rhombohedral LAO in R-3c, under +4.5% shear between [0001] and [11-20] | PET-OMat-S (machine-learned potential) | energy relative to the unstrained cell: 5.756 meV/atom | shear stress: 4.195 GPa
YWAs3 in P21/m, (001) in-plane biaxial strain of -1.5%, no out-of-plane cell relaxation | DFT-PBEsol | energy relative to the unstrained cell: 3.833 meV/atom | mean in-plane stress, positive in tension: -1.345 GPa
Nb4Ga3 in P6/mmm, ε_[1-100] = +1%, uniaxial | PET-OMAD-S (machine-learned potential) | energy relative to the unstrained cell: 0.853 meV/atom | uniaxial stress, positive in tension: 1.709 GPa
rock salt zinc(II) oxide, ε_[111] = -1%, uniaxial | DFT-PBEsol | energy relative to the unstrained cell: 0.659 meV/atom | uniaxial stress, positive in tension: -2.188 GPa
Cs2Rb2KCuSb2 in R-3m, biaxially strained by -1% in the (10-10) plane | DFT-r2SCAN | energy relative to the unstrained cell: 0.866 meV/atom | mean in-plane stress, positive in tension: -0.296 GPa
In2AlP3 in C2/m, (001) in-plane biaxial strain of +2.25%, no out-of-plane cell relaxation | PET-OMAD-S (machine-learned potential) | energy relative to the unstrained cell: 10.26 meV/atom | mean in-plane stress, positive in tension: 3.608 GPa
Ru2Ir9Co in P4/mmm, (001) in-plane biaxial strain of +2.4%, no out-of-plane cell relaxation | PET-OMat-S (machine-learned potential) | energy relative to the unstrained cell: 33.25 meV/atom | mean in-plane stress, positive in tension: 15.03 GPa
ZrIr6Al in P4/mmm, uniaxially strained by +2% along [001], zero transverse strain | PET-MAD-S 1.6 (machine-learned potential) | energy relative to the unstrained cell: 6.422 meV/atom | uniaxial stress, positive in tension: 6.864 GPa
SnGe3Se3Te in Pm, -1.2% biaxial strain in the (001) plane | rev-vdW-DF2 | energy relative to the unstrained cell: 1.883 meV/atom | mean in-plane stress, positive in tension: -0.913 GPa
Pd3Ag2 in P4/mmm, biaxially strained by -1% in the (001) plane | EAM (force field) | energy relative to the unstrained cell: 1.275 meV/atom | mean in-plane stress, positive in tension: -1.371 GPa
ordered RuGe0.5Si0.5 in P21, (010) in-plane biaxial strain of +2.4%, no out-of-plane cell relaxation | DFT-r2SCAN | energy relative to the unstrained cell: 19.59 meV/atom | mean in-plane stress, positive in tension: 9.150 GPa
La5Ag4Cd in P4/mmm, (001) in-plane biaxial strain of +2%, no out-of-plane cell relaxation | MACE-MPA-0 (machine-learned potential) | energy relative to the unstrained cell: 6.984 meV/atom | mean in-plane stress, positive in tension: 1.898 GPa